Simulation summary

DFT-r2SCAN predicts that the (221) surface of HgTl3 in Pm-3m (remark: perhaps lowered by a distortion) has a γ_surf of 0.31 J m⁻².
r²SCAN+U predicts that the (110) facet of orthorhombic FeSn₂SbO₈ in Cmmm, No. 65 has a γ_surf of 1.38 J m⁻².
DFT-r2SCAN gives the (100) surface of MgHf6N8 in Fm-3m a γ_surf of 1.50 J m⁻².
DFT-r2SCAN gives the (031) facet of orthorhombic TaPt₂ in Immm, No. 71 a γ_surf of 2.42 J m⁻².
DFT-r2SCAN predicts that the (20-1) surface of B4C in Cm (remark: may be polar) has a γ_surf of 2.90 J m⁻².
DFT-r2SCAN gives the (010) facet of monoclinic Sr₇LaPt₂ in C2, No. 5 a γ_surf of 0.36 J m⁻².
r²SCAN+rVV10 predicts that the (221) facet of cubic Tl₃AsTe₃ in P2₁3, No. 198 has a γ_surf of 0.35 J m⁻².
r²SCAN+rVV10 predicts that the (102) facet of defect chalcopyrite HgAl₂Te₄ has a γ_surf of 0.51 J m⁻².
r²SCAN+rVV10 predicts that the (101) facet of orthorhombic PF₃ in Pnma, No. 62 has a γ_surf of 0.09 J m⁻².
DFT-r2SCAN predicts that the (103) facet of tetragonal Ir₃AlGe₃ in P4₁2₁2, No. 92 (remark: may be polar) has a γ_surf of 1.55 J m⁻².
DFT-r2SCAN predicts that the (311) facet of monoclinic Ca₃La₇Ce₃N₁₃ in Cm, No. 8 has a γ_surf of 0.71 J m⁻².
r²SCAN+D4 gives the (20-1) surface of TiV6O17 in C2/m a γ_surf of 0.20 J m⁻².
DFT-r2SCAN predicts that the (100) facet of monoclinic TaFe₂Ru₉Ga₂Al₄ in C2/m, No. 12 has a γ_surf of 2.66 J m⁻².
DFT-r2SCAN predicts that the (10-11) facet of trigonal Mg₂Ir₃Sb in P-3m1, No. 164 has a γ_surf of 1.52 J m⁻².
r²SCAN+rVV10 gives the (10-1) facet of triclinic LiLa₃Y₃Al₃Se₁₄ in P1, No. 1 a γ_surf of 0.79 J m⁻².
r²SCAN+rVV10 predicts that the (102) facet of tetragonal Ta₂WSi₆ in I4/mmm, No. 139 has a γ_surf of 2.70 J m⁻².